{"formula": "hexagonal BaZnGa", "sg": "P6_3/mmc", "case": "neutral zinc vacancy (V_{Zn}), 24-atom cell, from the pure elements", "xc": "r²SCAN", "formation enthalpy [eV]": 0.86}
{"formula": "orthorhombic MgFeAlO4", "sg": "Imma", "case": "neutral magnesium vacancy (V_{Mg}), 28-atom cell, from the pure elements", "xc": "r²SCAN", "formation enthalpy [eV]": 8.52}
{"formula": "Sc6InAlN8", "sg": "P-42m", "case": "neutral Sc vacancy (site 2 of 3), 32-atom cell, from the pure elements", "xc": "PBEsol", "remark": "doubtful: the cell, or its vacuum, may be too small for this result", "formation enthalpy [eV]": 9.27}
{"formula": "Rh3Ni", "sg": "I4/mmm", "case": "neutral Rh vacancy (site 1 of 2), 32-atom cell, Rh-rich", "xc": "HSE06", "remark": "doubtful: it includes the strain energy of another functional's geometry", "formation enthalpy [eV]": 1.92}
{"formula": "trigonal Ge11Si5", "sg": "P3m1", "case": "neutral germanium vacancy (V_{Ge}) (site 7 of 11), 48-atom cell, Si-rich", "xc": "r²SCAN", "formation enthalpy [eV]": 2.77}
{"formula": "SnSi3C2Ge2", "sg": "P3m1", "case": "neutral Ge-on-Si antisite (site 1 of 6), 48-atom cell, from the pure elements", "xc": "HSE06", "remark": "doubtful: it includes the strain energy of another functional's geometry", "formation enthalpy [eV]": 0.52}
{"formula": "tetragonal Sr4PbO5", "sg": "I4", "case": "neutral antisite lead on the strontium sublattice (Pb_{Sr}), 30-atom cell, from the pure elements", "xc": "SevenNet-0 (machine-learned potential)", "formation enthalpy [eV]": 3.48}
{"formula": "tetragonal Y2Ni4Ge3Si", "sg": "P-4m2", "case": "neutral antisite germanium on the nickel sublattice (Ge_{Ni}) (site 1 of 3), 30-atom cell, from the pure elements", "xc": "SevenNet-l3i5 (machine-learned potential)", "formation enthalpy [eV]": 0.86}
{"formula": "ZrPtPdIn", "sg": "F-43m", "case": "neutral Pd vacancy, 32-atom cell, from the pure elements", "xc": "PBEsol", "formation enthalpy [eV]": 1.01}
{"formula": "orthorhombic Fe3PtPd2", "sg": "Pmmm", "case": "neutral antisite iron on the platinum sublattice (Fe_{Pt}), 36-atom cell, from the pure elements", "xc": "r²SCAN", "formation enthalpy [eV]": 1.03}
{"formula": "cubic LiScTl2F6", "sg": "Fm-3m", "case": "neutral scandium vacancy (V_{Sc}), 40-atom cell, from the pure elements", "xc": "PBEsol", "formation enthalpy [eV]": 12.41}
{"formula": "rhombohedral LaAuGa2", "sg": "R-3m", "case": "neutral lanthanum vacancy (V_{La}), 32-atom cell, from the pure elements", "xc": "OFR2", "remark": "doubtful: it includes the strain energy of another functional's geometry", "formation enthalpy [eV]": 3.89}
{"formula": "ScPd5In2", "sg": "I4/mmm", "case": "neutral Sc-on-In antisite, 32-atom cell, from the pure elements", "xc": "rMS-RPBEl", "remark": "doubtful: it includes the strain energy of another functional's geometry", "formation enthalpy [eV]": -1.16}
{"formula": "trigonal BaScIrO6", "sg": "P312", "case": "neutral native barium interstitial (Ba_{i}), 27-atom cell, from the pure elements", "xc": "PBEsol", "formation enthalpy [eV]": -4.52}
{"formula": "hexagonal Hf4GaAlN2", "sg": "P-6m2", "case": "neutral antisite gallium on the aluminum sublattice (Ga_{Al}), 32-atom cell, from the pure elements", "xc": "PBEsol", "formation enthalpy [eV]": -0.19}
{"formula": "monoclinic Zn8S3Te5", "sg": "Pm", "case": "neutral zinc vacancy (V_{Zn}) (site 7 of 8), 32-atom cell, from the pure elements", "xc": "PBEsol", "formation enthalpy [eV]": 2.10}
{"formula": "orthorhombic Cd4Zn3Te7", "sg": "Imm2", "case": "neutral cadmium vacancy (V_{Cd}) (site 3 of 4), 28-atom cell, from the pure elements", "xc": "LDA", "remark": "doubtful: it includes the strain energy of another functional's geometry", "formation enthalpy [eV]": 2.57}
{"formula": "tetragonal La2Pd4As3P", "sg": "P-4m2", "case": "neutral antisite arsenic on the palladium sublattice (As_{Pd}) (site 2 of 3), 40-atom cell, from the pure elements", "xc": "PBEsol", "formation enthalpy [eV]": 1.73}
{"formula": "trigonal Mg2NiO3", "sg": "P-3m1", "case": "neutral oxygen vacancy (V_{O}) (next to 3 Mg and 3 Ni), 54-atom cell, from the pure elements", "xc": "LDA", "remark": "doubtful: it includes the strain energy of another functional's geometry", "formation enthalpy [eV]": 4.71}
{"formula": "monoclinic HfSnS3Te", "sg": "Cm", "case": "neutral hafnium vacancy (V_{Hf}) (5-fold site), 24-atom cell, from the pure elements", "xc": "rVV10", "formation enthalpy [eV]": 5.32}
{"formula": "GaAl3P2As2", "sg": "P-4m2", "case": "neutral Al-on-As antisite, 32-atom cell, from the pure elements", "xc": "WC", "remark": "doubtful: it includes the strain energy of another functional's geometry", "formation enthalpy [eV]": 3.40}
{"formula": "orthorhombic Hg3Se2Te", "sg": "Pmm2", "case": "neutral selenium vacancy (V_{Se}) (site 1 of 3), 24-atom cell, from the pure elements", "xc": "MACE-MPA-0 (machine-learned potential)", "formation enthalpy [eV]": 1.57}
{"formula": "cubic NiBiSe", "sg": "P2_13", "case": "neutral antisite selenium on the bismuth sublattice (Se_{Bi}), 24-atom cell, from the pure elements", "xc": "LDA", "remark": "doubtful: it includes the strain energy of another functional's geometry", "formation enthalpy [eV]": 0.47}
{"formula": "orthorhombic Cd3Hg3SeTe5", "sg": "Pmm2", "case": "neutral antisite selenium on the mercury sublattice (Se_{Hg}) (site 2 of 3), 24-atom cell, from the pure elements", "xc": "SOGGA11", "remark": "doubtful: it includes the strain energy of another functional's geometry", "formation enthalpy [eV]": 2.14}
{"formula": "triclinic Ti5Nb2C6N", "sg": "P1", "case": "neutral titanium vacancy (V_{Ti}) (site 5 of 5), 28-atom cell, from the pure elements", "xc": "r²SCAN", "formation enthalpy [eV]": 7.00}
{"formula": "trigonal Ta2Sn3SSe9", "sg": "P3m1", "case": "neutral tantalum vacancy (V_{Ta}) (site 1 of 2), 45-atom cell, from the pure elements", "xc": "rev-vdW-DF2", "formation enthalpy [eV]": 2.88}
{"formula": "monoclinic WSSe", "sg": "Pm", "case": "neutral sulfur vacancy (V_{S}) (site 2 of 4), 24-atom cell, from the pure elements", "xc": "rev-vdW-DF2", "formation enthalpy [eV]": 3.46}
{"formula": "orthorhombic MgPb3S2Se2", "sg": "Pmm2", "case": "neutral lead vacancy (V_{Pb}) (site 1 of 3), 32-atom cell, from the pure elements", "xc": "HSE06", "remark": "doubtful: it includes the strain energy of another functional's geometry", "formation enthalpy [eV]": 2.57}
{"formula": "orthorhombic W3Rh5", "sg": "Amm2", "case": "neutral rhodium vacancy (V_{Rh}) (site 3 of 3), 32-atom cell, W-rich", "xc": "HSE06", "remark": "doubtful: it includes the strain energy of another functional's geometry", "formation enthalpy [eV]": 3.27}
{"formula": "rhombohedral Ba2Pd6SiP", "sg": "R-3m", "case": "neutral barium vacancy (V_{Ba}), 30-atom cell, from the pure elements", "xc": "r²SCAN+SOC", "remark": "doubtful: it includes the strain energy of another functional's geometry", "formation enthalpy [eV]": 3.55}
{"formula": "Cd3ZnSe2Te2", "sg": "Amm2", "case": "neutral Se vacancy (next to 2 Cd and 2 Zn), 32-atom cell, from the pure elements", "xc": "PBEsol", "formation enthalpy [eV]": 2.86}
{"formula": "tetragonal Sc6RuCo", "sg": "I4/mmm", "case": "neutral scandium vacancy (V_{Sc}) (4-fold site), 32-atom cell, from the pure elements", "xc": "r²SCAN", "remark": "doubtful: it includes the strain energy of another functional's geometry", "formation enthalpy [eV]": 2.72}